Computed values

SrFe2TiO6 (space group R3, No. 146) by TPSS => maximum atom-resolved spin moment 3.703 μ_B
K2TaNbO6 (space group P4mm, No. 99) by MACE-MPA-0 (machine-learned potential) => formation energy from the elements -2.71 eV per atom
RbGaF4 (space group I-4m2) by PET-MAD-S 1.6 (machine-learned potential) => elastic constant C44 13.60 GPa, polycrystalline Poisson's ratio ν (Hill average) 0.292, polycrystalline P-wave velocity 3.293 km/s, transverse elastic wave velocity in the polycrystal 1.785 km/s, ΘD (elastic) 228.9 K
ordered Ge2.5Si0.5N4 (space group Pm, No. 6) by MACE-MPA-0 (machine-learned potential) => volume 12.3 A^3/atom
gallium telluride, 2D form by HSE06@PBE => calculated direct band gap 2.517 eV
Ba3SrZr2Nb2O12 (space group I4mm, No. 107) by GGA-PBE => average DOS within approximately ±0.4 eV of the Fermi level 0.195 states/eV per atom
ordered Mg0.5Zn0.5S (space group P-4m2, No. 115) by GW (G0W0 from PBE) => calculated direct band gap 4.019 eV
alpha-NaFeO2-type SrHfN2 (space group R-3m, No. 166) by GGA-PBE => volume 14.5 A^3/atom
Li2MgSn (space group P4/mmm, No. 123) by r²SCAN => volume 19.1 A^3/atom
LuIn2Si (space group P4/mmm, No. 123) by PET-MAD-S 1.6 (machine-learned potential) => formation energy from the elements -0.30 eV per atom
ZrCrN2 (space group P-6, No. 174) by GGA-PBEsol (remark: doubtful) => density 6.822 g/cm^3, average nearest-neighbor distance 2.027 Å, lattice parameter along the a axis 5.081 Å, cell parameter along the c axis 5.594 Å, Cr-site bond length averaged over the 6 nearest neighbours 2.039 Å
In5AlPSb5 (space group Cm, No. 8), +1% uniaxial strain along [100] by MACE-MPA-0 (machine-learned potential) => strain energy 0.344 meV/atom, uniaxial stress (+ tensile, − compressive) 0.339 GPa